Calculated properties

Crystal, Case, Theory, Remark, "Mean formation energy per adsorbate (0.7 per nm², against CH4(g), NH3(g) and H2(g)) [eV]", "Mean formation energy per adsorbate (1.3 per nm², against CH4(g), NH3(g) and H2(g)) [eV]", "Mean formation energy per adsorbate (2.0 per nm², against CH4(g), NH3(g) and H2(g)) [eV]", "Mean formation energy per adsorbate (2.6 per nm², against CH4(g), NH3(g) and H2(g)) [eV]", "Mean formation energy per adsorbate (3.3 per nm², against CH4(g), NH3(g) and H2(g)) [eV]", "Mean formation energy per adsorbate (3.9 per nm², against CH4(g), NH3(g) and H2(g)) [eV]"
adlayer of Me-amd on Si-terminated NiSi2(111), "1.54 nm² cell, Me-amd: N,N'-dimethylacetamidinate", r²SCAN+rVV10//rev-vdW-DF2, not checked against measurements, 3.45, 3.52, 3.65, 3.79, 3.97, 4.20